* Rh₄Ti₄Sb₃As [P4̄3m, no. 215]: DFT-LDA computed bandgap energy 0.7 eV
* Al2TaPO8 [Cmmm], at 6 GPa: TASK computed bandgap energy 2.8 eV
* BaRh3Ge2 [P6/mmm]: AM05 computed bandgap energy 0.0 eV
* W4GeC [P2/c]: r²SCAN-L computed bandgap energy 0.0 eV
* wurtzite CdSe, +2.4% uniaxial strain along [1-100], other dimensions held: HSE06 hybrid DFT computed bandgap energy 1.4 eV [expt.: unstrained CdSe (wurtzite, P63mc): band gap 1.73 eV (at Γ)]
* ZrAl₄GeSe₁₀ [Amm2, no. 38]: HSE06 hybrid DFT computed bandgap energy 0.4 eV
* BaLaKS3 [Cmcm]: HSE06 hybrid DFT (remark: doubtful: the cell's symmetry or starting geometry may have kept it from a lower structure) computed bandgap energy 2.9 eV
* ZrNbCAs [P63mc]: HSE06 hybrid DFT computed bandgap energy 0.0 eV
* InAg₂Gd [Pm3̄m, no. 221]: HISS computed bandgap energy 0.0 eV
* YLu2TaO7 [Cmcm]: mBEEF computed bandgap energy 3.7 eV
* Cu₆NiCo [P4/mmm, no. 123]: r2SCAN meta-GGA computed bandgap energy 0.0 eV
* YbBr₂ [Pnnm, no. 58]: GGA-PBEsol (remark: 4f levels left out) computed bandgap energy 4.6 eV